Computed values

compound & symmetry & theory & formation energy from the elements [eV/atom] \\
\hline
Ti4NiZn & P4/mmm & LAK & -0.2 \\